Calculated properties

r²SCAN+U run on U(PO₄)Cl in Cmcm, orthorhombic finished: mean U Bader volume = 16.9 Å³, mean P Bader volume = 2.8 Å³, mean O Bader volume = 15.2 Å³, mean Cl Bader volume = 28.0 Å³